DFT results

Q: What does r2SCAN+rVV10 give for Li4Sr3Si2N6 (C2/m)?
A: The electrons' least distance to the next band, among the states near their edge is 0.91 eV, the electron mass in the lightest direction is 0.33 mₑ, the electron mass in the heaviest direction is 3.51 mₑ, the distance from the electrons' edge to the other spin's is 0.00 eV, the electrons' distance to the next band at their edge is 1.48 eV and the holes' least distance to the next band, among the states near their edge is 0.19 eV.

Q: What does DFT-r2SCAN give for tetragonal Al$_{4}$MnHgSe$_{8}$ (P$\bar{4}$)?
A: The volume is 25.6 Å³/atom.